Compound & Space group & Functional & Result & experimental value \\
\hline
copper antimony disulphide & #62 & HSE06+D3 & calculated smallest valence-to-conduction band separation at the same k-point 1.89 eV; calculated band gap including spin-orbit coupling 1.70 eV; mass per unit volume 5.26 g/cc; energy relative to the most stable decomposition products -39 meV/atom & smallest direct gap 1.6 eV (300 K, optical absorption), band gap 1.5 eV, density 4.95 g/cm³ (chalcostibite, natural mineral) \\
vanadium monoarsenide & #63 & r²SCAN & bulk modulus B 108 GPa & - \\
Mg3HfIr4 & P4/mmm & r²SCAN & mass per unit volume 13.80 g/cc; energy relative to the most stable decomposition products 9 meV/atom; cohesive energy (E_coh) 5.65 eV atom⁻¹; DOS(EF) 0.32 per eV per atom & - \\
ScTi3N4 & Pm-3m & linear response in r²SCAN & λep (r2SCAN) 0.65 & - \\